Calculated properties

According to r²SCAN0, bismuth on the selenium site in wurtzite magnesium selenide (1-in-36 replacement) has a cell spin magnetic moment of 1 μB and a maximum site-projected spin moment of 0.350 μB.
At the r2SCAN level, Co substituting for Pt (next to 4 Pt and 8 W) in WPt (space group Amm2) (1 in 18) shows an a-axis length of 4.483 Å, a unit cell dimension b of 8.434 Å, a c-axis lattice parameter of 4.834 Å, an average bond length at the dopant site (12 nearest neighbors) of 2.753 Å and a change in cell volume per atom of -0.784 %.
At the PBEsol level, the (010) facet of NiCoSi2 (space group Pmc21) (film thickness 5.8 Å) shows a density of electronic states g(E) within roughly 0.2 eV on either side of the Fermi level of 0.760 states/eV per atom.
At the r2SCAN level, the (110) facet of MoW8 (space group I4/mmm) (film thickness 13.4 Å) shows a γ_surf of 3.53 J/m2.
At the SCAN+rVV10 level, a neutral vacant vanadium site (6-fold site) in Ni4V3Si4 (space group Immm) (33 atoms per supercell) shows a density of electronic states g(E) within roughly 0.4 eV on either side of the Fermi level of 0.601 states/eV per atom, a DOS spin polarization near EF of 24.62 % and a maximum site-projected spin moment of 1.503 μB.
According to r2SCAN, CuCa3 (space group P4/mmm) has a density of electronic states g(E) within roughly 0.4 eV on either side of the Fermi level of 0.875 states/eV per atom.
According to PBEsol, the (101) facet of Zn3Fe4 (space group I4/mmm) (film thickness 8.6 Å) has a total magnetic moment per atom of 1.30 μB/atom.
According to r²SCAN+rVV10, nickel on the palladium site (next to 2 Bi, 2 Mn and 8 Pd) in BiPd6Mn (space group P4/mmm) (1-in-24 replacement) (remark: doubtful: it includes the strain energy of another functional's geometry) has an energy of substitution of 0.64 eV.